First-principles data

NiAl in Pm-3m, B migration by the interstitial mechanism, under 1 bar each of B2H6 and H2, as if the solution stayed dilute and no compound formed
functional: r²SCAN+rVV10 + harmonic transition-state theory on rescaled r²SCAN geometries and vibrations
remark: not checked against measurements; one hop wasn't confirmed by a DFT saddle, so a barrier may be higher; a lower path may have been missed
base-10 logarithm of the permeability in atoms per meter per second at 100 °C: -14.2
base-10 logarithm of the permeability in atoms per meter per second at 400 °C: 4.2
base-10 logarithm of the permeability in atoms per meter per second at 800 °C: 12.8